Simulation summary

- Ti-Ru-Sn compound Ti5Ru6Sn in Immm: r2SCAN meta-GGA absorption cross section per particle volume (C_abs/V) for a small sphere immersed in water, 400 to 700 nm 6.6 μm²/μm³, absorption cross section per particle volume (C_abs/V) for a small sphere immersed in water, 700 to 1350 nm 1.7 μm²/μm³
- Mg-Pd-Al compound MgPd3Al6 in P21/m: r2SCAN meta-GGA partial DOS of Pd 4d states at EF per eV and Pd atom 0.12, partial DOS of Al 3p states at EF per eV and Al atom 0.28
- Cu-In-Ga compound Cu2InGa2 in P63/mmc: r2SCAN meta-GGA partial DOS of Cu 3d states at EF per eV and Cu atom 0.088, partial DOS of In 5s states at EF per eV and In atom 0.099, partial DOS of In 5p states at EF per eV and In atom 0.34, partial DOS of Ga 4s states at EF per eV and Ga atom 0.073, partial DOS of Ga 4p states at EF per eV and Ga atom 0.44
- RbNaAgSb (rubidium sodium silver antimonide) in P21/m: r2SCAN+rVV10 shifted to the HSE06 gap refractive index extrapolated to infinite wavelength 2.86, clamped-ion dielectric permittivity ε(∞) 8.19, 589 nm refractive index 3.49, zero-frequency electronic birefringence Δn(0) 0.587, optical birefringence at 589 nm 1.034, direct absorption onset at α = 1 μm⁻¹ 1.56 eV
- Th2OsAg in P21/m: r2SCAN meta-GGA intraband plasma frequency 3.94 eV, root-mean-square Fermi velocity 4.95 ×10⁵ m/s, resistivity–mean free path product (ρλ) 16.8 ×10⁻¹⁶ Ω m², smallest intraband plasma frequency 3.64 eV, maximum plasma frequency 4.14 eV, product of bulk resistivity and mean free path (ρ0λ) along the optimal axis 15.2 ×10⁻¹⁶ Ω m²
- FeV(P2O7)2 in P1: r2SCAN+U zz component of the Fe electric-field-gradient tensor in its principal axis system 1.60 ×10²¹ V/m², η of the EFG at Fe 0.35, zz component of the V electric-field-gradient tensor in its principal axis system -3.36 ×10²¹ V/m², η of the EFG at V 0.48, V quadrupolar coupling constant CQ (absolute value) 4.23 MHz, highest ν_NQR(V) 0.884 MHz
- Li3PaO4 (lithium protactinium oxide) in I4/mmm: r2SCAN shifted to the HSE06 gap with spin–orbit coupling no(589 nm) 1.89, refractive index along the c axis at 589 nm 1.97
- Cr2TaS6 (chromium tantalum sulfide) in C2/m: r2SCAN+rVV10 bulk elastic modulus 39 GPa
- La-Au-Ga compound LaAu2Ga2 in I4/mmm: r2SCAN meta-GGA average volume per atom 21 Å³ per atom
- Y4N3 (yttrium nitride) in I4/mmm: r2SCAN meta-GGA average interband contribution to Im(ε) in the 800–2500 nm range 14
- Ba2In4Ga3Ge in P-4m2: r2SCAN meta-GGA reflection dip wavelength λ_dip 660 nm, minimum reflectance of the dip 58 %
- La-Pd-Ga-Sn compound La2Pd4GaSn in P-3m1: r2SCAN meta-GGA lightness (L*) 66, redness (a*) 9, b* coordinate in CIELAB colour space -1, C*ab 9